bare TiN(100), (2,4-dimethylpentadienyl)(ethylcyclopentadienyl)ruthenium adsorbed on a full inhibitor layer of butylphosphonic acid (bound by BuPO3H2 → PC4H10O3* + ½ H2; 5.6 per nm²), less one molecule per cell,, 1.78 nm² cell, gas at 10 Pa
functional: transition-state theory on rev-vdW-DF2//r²SCAN+rVV10
remark: not checked against measurements; with estimated vibrations
log10 of the equilibrium fractional coverage by the intact molecule, ignoring reactions (250 °C): -10.0